First-principles data

zinc-blende GaP, Ru_{Ga} defect, total magnetic moment 0 μB for q = +1 and 1 μB for q = 0
functional: r²SCAN
remark: such values missed their lab check
full width at half maximum of the emission band at 0 K for electron capture at charge +1: 0.15 eV
emission FWHM at 0 K for hole capture in charge state 0: 0.14 eV